When Ca2Pd2Sb (space group Fdd2) is calculated with DFT (r2SCAN), the volume is 23.1 Å³ per atom. When Nd₄Ti₃SnO₁₄ (space group #166) is calculated with DFT (r2SCAN), the formation energy is -3.36 eV/atom.